With LDA, we obtain for layered hexagonal (held flat) AlN with Mg on 12.5% of the cation sites and Zr on 12.5% of the cation sites, with the dopants filling whole columns along c (stress-free, Al36Mg6Zr6N48 cell) (remark: not checked against measurements) a total energy difference with respect to the wurtzite phase of 116.7 meV per formula unit.
Calculations on a free-standing (001) film of 6 cation layers cut from monoclinic (P21/c) ZrO2 (2×1 cell, bare, doped with 1 Ba for Zr and 1 O vacancy per 54 Å² cell, dopants in the outermost cation layer) with r2SCAN+rVV10 (remark: not checked against measurements) yield a Ba incorporation energy per Ba (rock-salt BaO in, monoclinic ZrO2 out) of -1.544 eV per Ba and a doping-induced change in the vacuum level difference (dopant-side surface minus opposite surface) of -2.23 eV.
With r2SCAN+rVV10, we obtain for a gain peak (mostly the symmetric C-H stretch of CH3 bonded to N) in the infrared difference spectrum (after less before, reacting groups only, field normal to the surface, 20 cm-1 line width) of the step SiMe3(NMe2) → SiMe3* + NMe2* on clean GaN(10-10) slab (in-plane cell area of 1.0 nm²) (remark: not checked against measurements; the product may have lower forms) an IR intensity gain per cell, expressed as a single line of equal peak height of 19 km/mol.
With rev-vdW-DF2, we obtain for an interstitial S atom just below the stepped (211) surface of iridium (S areal density 1.4 nm⁻², energetically preferred site in the top 2.15 Å of the solid) (remark: this method missed its lab check on pure metals; a host atom moved far off its site) a S absorption energy relative to H2S(g) − H2(g) (negative if exothermic) of 1.52 eV and a ΔE vs. S(ads) of 4.07 eV.
With PBEsol ΔSCF on r2SCAN+rVV10 geometries, we obtain for a B atom (in BCl2; bonded to 2 Cl, and to 3 Ta of the surface) of the adsorbed product of the step BCl3 → BCl2* + Cl* on bare Ta(110) (coverage 0.81 per nm²) (remark: not checked against measurements; the product may have lower forms) an EB(B 1s) + Φ(adsorbate-free surface) − EB(B 1s of B bonded to 3 Cl in gas-phase BCl3) of -5.21 eV.
Calculations on the reaction H(surface) + HI(g) → I(surface) + H2(g) on H-passivated 4H-SiC(0001), one H per surface Si, after H→I exchange of 9.2 atoms per nm² (surface area of 0.98 nm² per cell) with (RPA+rSE)@PBEsol//r2SCAN+rVV10 (remark: r2SCAN+rVV10 missed its lab check on metals; a rebuilt layer, which a real surface needn't reach; on the hexagonally stacked one of this polytype's two terraces) yield a mean differential reaction energy over the range from zero to this coverage of 0.18 eV.
Calculations on an O atom (bonded to 2 Ge at 1.73 to 1.78 Å with an angle of 125°; 3.7 Å from the defect's centre; 1.7 Å into the amorphous GeO2 from the interface) at a Ge dangling bond (backed by three Ge) (charge -1; 0.3 Å into the amorphous GeO2 from the interface) in a stack of GeO2/Ge(001) (model 2) with HSE06 ΔSCF (remark: atoms' shifts narrowly missed their lab check; one small model of the interface) yield an O 1s core-level shift relative to the same atom in the defect-free structure of -0.61 eV.
With PBE0-D3(BJ)/SMD//B3LYP-D4, we obtain for the aqueous reaction H2O2 + HfF3(NH2) → NH3 + HfF3(OOH) (undissociated molecules at 1 mol/L in pure water, no explicit solvent) (remark: checked against only a few measurements) a Gibbs free energy of reaction at 25 °C of -65.5 kJ/mol.
With r2SCAN+rVV10, we obtain for a lone Cl atom on monolayer h-BN (free-standing) with an SW (5-7-7-5) defect (as landed from above on the face-asymmetric relaxed defect (upper side defined)) (remark: bonds of the sheet break open; new bonds form within the sheet; the atom heals the defect) a guest z-position relative to the sheet's mid-plane, positive upward of 2.57 Å, a Bader charge on Cl of -0.31 e, a local moment of Cl in the PAW sphere of 0.50 μ_B, a minimum interatomic distance d_min between guest chlorine and the sheet's nitrogen of 2.55 Å, a largest sheet-atom displacement of 1.05 Å and a net spin magnetic moment μs of 1 μ_B.
With r2SCAN+rVV10, we obtain for the reaction Si-Si + HBr → Si-Br + H-Si of one molecule with one Si-Si bond in hydrogenated amorphous silicon, with 10% H (modelled as H12Si108) (at one 2.29 Å bond picked as typical, with the attacked Si bonded to 1 H and 3 Si, and the leaving Si to 4 Si at angles of 103°, 113° and 123° to the bond, at the transition state) (remark: a learned potential made the glass; the attacked bond doesn't fully break) an imaginary vibrational frequency with the remaining glass atoms frozen of 374 cm^-1, a Si–Si distance between the attacked center and the leaving atom of 2.37 Å, a Si–Br distance (attacked atom to the molecule's Br) of 2.86 Å, a r(Br_mol···H_transferred) of 1.70 Å and an interatomic distance between the departing Si and the migrating H of 1.87 Å.
With HISS + one-dimensional multiphonon theory with HSE06 coupling, we obtain for a Si–Bi defect pair (Si_i–Bi_Si) in diamond cubic silicon (Fd-3m, No. 227) (total magnetic moment 0 μB for q = +1 and 1 μB for q = 0, metastable configuration at q = 0) (remark: from an extrapolated curve; such values missed their lab check badly, and real capture can be far faster) a direct non-radiative multiphonon capture cross-section for electrons at 300 K, defect initially in charge state +1 of 7.8e-15 cm².
Calculations on WOCl4 adsorbed on the clean Rh(111) surface (molecular adsorbate, areal density 1.01 nm⁻²) with r2SCAN+rVV10 (remark: this method missed its lab check; partly dissociated, with a bond stretched by over 18%; at best metastable, as a reacted form is lower in r2SCAN+rVV10) yield an adsorbate binding energy Eb (more negative = stronger binding) of -3.80 eV.
With rev-vdW-DF2, we obtain for S in a subsurface interstitial site below the Si-terminated (10-11) face of MoSi2 in its hexagonal form (S areal density 1.4 nm⁻², energetically preferred site in the top 2.15 Å of the solid) (remark: this method missed its lab check on pure metals; a host atom moved far off its site; metastable, as a structure with a displaced host atom lies over 1 eV lower) a S absorption energy relative to H2S(g) − H2(g) (negative if exothermic) of 3.52 eV and a ΔE vs. S(ads) of 5.13 eV.
With r2SCAN, we obtain for a freestanding 1.17 nm thick membrane with (110) surface orientation, made of cubic niobium (Im-3m, No. 229) (5 layers of atoms, upper face decorated with ordered fluorine adatoms at an areal density of 6.4 nm⁻²) a density of states at the Fermi energy per conductor atom of 1.30 states/(eV atom).
Calculations on Au on Si's site in zinc-blende SiGe (F-43m) (an ordered alloy, in its lowest form at each charge) with r2SCAN (remark: the spin is unsure; not checked against measurements) yield a lowest principal value of the elastic dipole tensor for q = -1, EF = E_VBM (positive = expansive) of -5.9 eV, an elastic dipole tensor, middle principal component, q = -1, EF at VBM, positive if the defect expands the lattice of 7.0 eV and a P1 in the -1 charge state for EF = Ev (elastic dipole principal values ordered P1 ≥ P2 ≥ P3, positive for dilatation of the crystal) of 7.0 eV.
With r2SCAN+rVV10 with PBEsol's Born charges and ε∞, we obtain for (Sc, Cl) co-doped rutile TiO2 with 1 Sc replacing Ti and 1 Cl replacing O in 16 formula units (T = 0 K, single domain, strain fixed at the zero-stress geometry, most favorable configuration found, SG Cm, ideal rutile cell axes, a ≤ b) (remark: this method missed its lab check; the rutile cell can't hold a distortion that may lower it; the cell is polar, so this may be a frozen ferroelectric's response; undoped rutile TiO2 comes out much too soft) a mean static dielectric constant ε0 of 119, a static εr (E ∥ a) of 106, a static permittivity εb of 106 and a static permittivity εc of 144.
Calculations on the band of the bend of OH bonded to two Hf (the lower in wavenumber of 2 such; one mode per cell) at the reacting site before the step O-H* + AlEt3 → O-AlEt2* + C2H6 on (-111) facet of monoclinic HfO2 hydroxylated to 2.3 terminal and 2.3 bridging OH sites per nm² (in-plane cell area of 1.3 nm²) with r2SCAN+rVV10 (remark: not checked against measurements) yield an infrared intensity I⊥ (per cell, field perpendicular to the surface plane) of 36 km/mol.
Calculations on a Nb–Ga defect pair (Nb_Zr–Ga_Zr) in monoclinic zirconia (charge -1, spin 1/2, about C1 symmetry, nucleus: O with 3 Zr at 2.15 to 2.27 Å and 1 Nb at 2.19 Å, 2.19 Å from the atom with the most spin) with DD-PBE0 on HSE06 geometries yield an isotropic ¹⁷O hyperfine constant A_iso of 1.44 MHz, an axial component of the ¹⁷O hyperfine tensor, (A∥ − A_iso)/2 of -3.87 MHz, a ¹⁷O quadrupolar coupling constant CQ of -1.10 MHz and an integrated spin magnetization in the atom's Voronoi volume of 0.036 electrons.
With DD-r2SCAN, we obtain for a Sc–N defect pair (Sc_Hf–N_O) in HZO (Pc, No. 7) (ordered alloy, ground-state structure in each charge state) (remark: not checked against measurements) a ΔV_rel (q = +1, EF = EV) of 4.6 Å³ and a relaxation volume (charge state +1, electron reservoir at the CBM) of 6.7 Å³.
Calculations on Au on Mg's site in MgAl2O4 spinel (Fd-3m) with DD-RSH-CAM (remark: this method missed its lab check on levels) yield an E_ZPL (electron capture, initial charge 0) of 4.80 eV, a Franck–Condon shift for electron capture at charge 0 of 1.24 eV, a ⟨ħω⟩ (e⁻ capture, initial q = 0) of 83 meV, a classical nonradiative multiphonon (NMP) barrier for electron capture in charge state 0 of 2.56 eV, a photoluminescence peak energy for radiative recombination of a conduction-band electron with the defect in charge state 0 of 3.56 eV and a photoluminescence linewidth at 300 K for recombination of a conduction-band electron with the defect in charge state 0 of 0.79 eV.
Calculations on a H–Ti defect pair (H_i–Ti_Mo) in molybdenite (molybdenum disulfide) (P6_3/mmc, No. 194) (2H phase, at the experimental lattice parameters, q = -1) with r2SCAN yield a Bader charge on a single S atom at 3.9 Å from the defect centre, the higher of 2 distinct values there of -0.65 e, a mean Bader charge on 2 S atoms at 4.0 Å from the defect centre of -0.66 e and a mean Bader charge on 2 Mo atoms at 4.3 Å from the defect centre of 1.22 e.
Calculations on an O atom (bonded to 4 In; 3.11 Å from the defect) at an O vacancy holding one H (charge -1; as H on metal; the missing O was bonded to 3 In; nearest metals In at 1.8 Å, In at 2.1 Å, In at 2.4 Å, In at 3.4 Å and In at 3.6 Å) in non-crystalline In-Zn oxide of metal composition In:Zn = 5:1 with r2SCAN (remark: not checked against measurements; a learned potential made the glass; it may ionize in a larger cell; metals trap two of the electrons, and in HSE06 such forms are almost never as stable as charge +1; without the cell's charged background, about 0.2 eV higher per unit of positive charge; with the core hole its sign may differ) yield an initial-state contribution to the O 1s binding energy shift from the average over O atoms in the defect-free film of 0.46 eV and an initial-state O 1s core-level shift (CLS) from the same atom's binding energy in the pristine structure of 0.07 eV.
Calculations on Ca-Ta co-doped m-HfO2 (P21/c), 6.25 cat% Ca and 12.5 cat% Ta (zero pressure, one Hf26Ta4Ca2O64 SQS) with HSE06 (remark: not checked against measurements) yield a ⟨ε∞⟩ of 4.31.
Calculations on a H–Ca defect pair (H_i–Ca_La) in rhombohedral lanthanum aluminate (charge-state-specific ground-state geometry) with r2SCAN (remark: rough, as the host's stress is far from linear; the pair may not be bound; not checked against measurements) yield a ΔV_rel (q = -2, EF = EV) of 4.5 Å³, a relaxation volume (charge state -2, electron reservoir at the CBM) of 6.4 Å³, a formation energy shift per percent of tensile biaxial (001) strain, q = -2, at EF = EV of -15 meV/%, a strain derivative of the defect formation energy for uniaxial stress along [100] (tensile strain positive), charge state -2, EF at the VBM, minimum over defect orientations of -125 meV/% and a max ∂E_form/∂ε for [100] uniaxial stress, tension positive, maximum taken over orientations, charge state q = -2, εF = VBM of 59 meV/%.